Computed values

When the reaction O-H* + WF6 → O-WF5* + HF (first ligand exchange) on α-cristobalite SiO₂(101) with 2.4 OSiMe3 and 2.4 OH per nm² (1.63 nm² cell) is calculated with transition-state theory on rev-vdW-DF2//r2SCAN+rVV10 (remark: r2SCAN+rVV10 missed its lab check on barriers), the log10 of the rate of crossing the barrier in s⁻¹ (from the gas at 1 Torr, per free site, 100 °C) is -10.2, the log10 of the rate of crossing the barrier in s⁻¹ (from the gas at 1 Torr, per free site, 200 °C) is -8.0, the log10 of the rate of crossing the barrier in s⁻¹ (from the gas at 1 Torr, per free site, 300 °C) is -6.5, the log10 of the rate of crossing the barrier in s⁻¹ (from the gas at 1 Torr, per free site, 400 °C) is -5.4, the log10 of the rate constant of crossing the barrier in s⁻¹ (from the adsorbed state, 100 °C) is -1.3 and the log10 of the rate constant of crossing the barrier in s⁻¹ (from the adsorbed state, 200 °C) is 1.4.